DFT results

Compound	Symmetry	Method	Result	experiment
EuAgBi	Pnma	r2SCAN meta-GGA	compression modulus 46 GPa	-
NbRhAs	Pnma	r2SCAN meta-GGA	compression modulus 216 GPa	-
NiPdO3	R-3	r2SCAN+rVV10	magnetic moment 0.00 μB/atom	-
Th$_2$Ru$_3$Os$_3$B$_2$	R$\bar{3}$m	r2SCAN meta-GGA	magnetic moment 0.00 μB/atom	-
Pa$_3$Co$_2$	R$\bar{3}$	r2SCAN meta-GGA	shear modulus 24 GPa; Young modulus 67 GPa	-
ScRu$_2$Pd$_2$Al$_3$	P$\bar{4}$m2	r2SCAN meta-GGA	compression modulus 181 GPa	-
TlI-type AgCl	Cmcm	HSE06 hybrid DFT	theoretical band gap 1.86 eV	AgCl (rock-salt, Fm-3m): band gap 3.2 eV (300 K, indirect)
TlUOBr4	C2/m	r2SCAN+rVV10	enthalpy of formation -1.77 eV/atom	-
Rb2KFeF5	Imm2	r2SCAN+U	mass density 3.55 g/cc; decomposition energy (negative if stable) 103 meV atom⁻¹	-
Cs$_2$Zn$_3$TeS$_3$	Cc	r2SCAN+rVV10	mass density 4.62 g/cc; decomposition energy (negative if stable) 30 meV atom⁻¹; cohesive energy per atom 3.12 eV/atom	-
MgTe2	P-421m	rev-vdW-DF2	theoretical difference between the minimum direct gap and the fundamental band gap of the freestanding monolayer 0.44 eV; monolayer ionization potential 5.61 eV; vacuum level offset ΔE$_{vac}$ between the two sides of an isolated layer 0.00 eV; theoretical E$_g$(monolayer) − E$_g$(bulk) 0.32 eV; net sheet magnetisation of a free-standing layer 0 μB per nm²	-
Na$_2$RuNbO$_6$	C2/m	r2SCAN+rVV10	magnetic moment 0.00 μB/atom	-
CsCoI$_4$	P$\bar{1}$	r2SCAN+U+rVV10	mass density 4.65 g/cc; decomposition energy (negative if stable) 56 meV atom⁻¹	-
Zn$_2$AuGaTe$_4$	P$\bar{4}$2c	r2SCAN+rVV10	magnetic moment 0.00 μB/atom	-
Cs4Sb2S5	C2	r2SCAN meta-GGA	magnetic moment 0.00 μB/atom	-
Ca$_2$MnOsO$_6$	P2$_1$/c	r2SCAN+U	magnetic moment 0.00 μB/atom	-